Simulation summary

When a (110)-oriented surface of SrCa$_{2}$LaIr [P4/mmm] is calculated with PET-MAD, the MLIP molecular adsorption energy of N$_{2}$ (MLIP-relaxed structures) is -2.31 eV.